With HSE, we obtain for BaFeF6 (space group R-3m) a calculated band-gap energy of 1.16 eV.
Calculations on trigonal Ga₃Au₂ (space group P3̄m1) with r²SCAN yield a Vzz at the Au nucleus of 12.9 ×10²¹ V/m², an EFG asymmetry parameter η at the Au site of 0.00, a magnitude of CQ(Au) of 171 MHz and a highest Au NQR frequency of 85.5 MHz.
With r2SCAN with HSE06 band edges, we obtain for antisite Si on the Mg sublattice (SiMg) in wadsleyite (Mg₂SiO₄) (at (0.25, 0.63, 0.25), Wyckoff 8g, synthesis conditions most conducive to this defect) (remark: further charges may be stable) a formation energy with the Fermi level at midgap of 1.13 eV.
Calculations on monoclinic InZnGeAs₃ (space group Cm) with HSE06 + SOC yield an intrinsic Seebeck coefficient at 300 K with DOS scattering of -417 μV/K, an intrinsic Seebeck coefficient at 600 K with DOS scattering of -208 μV/K and an intrinsic Seebeck coefficient at 900 K with DOS scattering of -143 μV/K.